DFT results

Formula & Symmetry & Method & Volume [Å³ per atom] \\
\hline
KCa₂NpO₆ & #146 & r2SCAN & 15.8 \\
LaNi₃Pt₂ & #65 & r2SCAN & 15.8 \\
Pr2GeI2 & P-3m1 & r2SCAN+rVV10 & 36.1 \\
BaAgSn₂S₆ & #15 & r2SCAN+rVV10 & 25.8 \\